Within r²SCAN+rVV10, Cd3Mg3S2Se4 (P3m1) (-3% uniaxial strain along [11-20]) is found to have a calculated band gap of 1.60 eV.
Within r2SCAN, WRu₃ (Imm2) is found to have a lattice constant a of 2.747 Å, a lattice constant b of 8.685 Å, a lattice constant c of 4.741 Å, a density of 14.30 g/cm³, a mean distance to the nearest neighbour of 2.669 Å and a shortest distance from Ru to its first shell of neighbours of 2.665 Å.
Within MACE-MPA-0 (machine-learned potential), Nb₂AlN (P6₃/mmc) (biaxial ε∥ = +1.2%, (101̄0) plane) is found to have a volume of 14.3 Å³/atom.
Within HSE06, Pd₂CuSn (P4/mmm) (keeping the Pd₂AgSn lattice) is found to have a lowest optical phonon at the zone centre (negative if imaginary) of 57.31 cm⁻¹.
Within r2SCAN, BaNiCu₂ (R3m) (biaxial ε∥ = -2%, (0001) plane) is found to have a density of states within about 0.2 eV of the Fermi level of 0.562 states/eV per atom, a mean Fermi velocity of 4.818 10⁵ m/s, an energy relative to the unstrained cell of 10.19 meV/atom and a mean in-plane stress, positive in tension of -3.870 GPa.
CuLi2IrH6 (P-3m1) was studied in SG4, where its bulk modulus equals 40 GPa.
Within HSE06, Pb₄SnS₃Te₂ (R3m) is found to have a calculated smallest direct gap of 0.745 eV.
ReMo₃O₁₂ (Im3̄m) was studied in r2SCAN, where its formation energy equals -1.94 eV/atom.
Within HSE06, 2H-copper(I) chromite (biaxial ε∥ = -0.75%, (0001) plane) is found to have a net magnetic moment of 0.75 μB/atom.
BaPd (Pnma) was studied in WC (remark: doubtful: it includes the strain energy of another functional's geometry), where its formation energy equals -0.58 eV/atom.
4H-zinc monosulfide was studied in PBEsol, where its lowest optical phonon at the zone centre (negative if imaginary) equals 56.83 cm⁻¹, its mean electronic relative permittivity equals 6.031, its long-wavelength refractive index (mean over directions) equals 2.456 and its birefringence (extraordinary less ordinary index) equals 0.012. As measured, ZnS (cubic, F-43m) has an electronic permittivity of 5.13. As measured, ZnS (phase not stated) has a refractive index of 2.36 (optical region). As measured, ZnS (wurtzite, P63mc) has a size of the birefringence of 0.02.
IrAuS₄ (P2/m) (biaxial ε∥ = +1.5%, (001) plane) was studied in ωB97X, where its calculated smallest direct gap equals 6.095 eV.